With PET-OMat-S (machine-learned potential), we obtain for Y3TlZnAs3P in No. 160 a volume of 32.3 Å3/atom.

Calculations on a 2D sheet of TaSn3Se8 in No. 12 (1 monolayer) with r2SCAN+rVV10 (remark: doubtful: it includes the strain energy of another functional's geometry) yield a formation energy from the elements of -0.46 eV atom⁻¹.